DFT results

compound & system & functional & largest angle subtended at Co by C and N [degrees] & smallest carbon–cobalt–oxygen angle [degrees] & largest angle subtended at Co by C and O [degrees] & θ(N–Co–O) [degrees] \\
\hline
gaseous Co(CO)2(NO)(thf)⁺ & doublet, cation of: dicarbonyl(nitrosyl)(tetrahydrofuran)cobalt & ωB97X-D3(BJ) & 108 & 102 & 115 & 127 \\